1. tantalum heminitride [P-31m], phosphorus interstitial migration, at rest P takes a site of N and pushes that atom out, in the fastest direction, within the (001) plane, under 1 bar of P2, as if the solution stayed dilute and no compound formed: RPBE + harmonic transition-state theory on rescaled r2SCAN geometries and vibrations (remark: not checked against measurements; the lowest interstitial has a host atom off its site, which may take a high barrier to reach; in the undisturbed crystal it would dissolve less, bind to vacancies more strongly and perhaps move faster; one saddle of the network is mostly a move of host atoms, with an assumed prefactor; reaching this path from the most stable site may cost more) log10 of the permeability in atoms/(m s) (100 °C) -39.7, log10 of the permeability in atoms/(m s) (400 °C) -14.4, log10 of the permeability in atoms/(m s) (800 °C) -2.6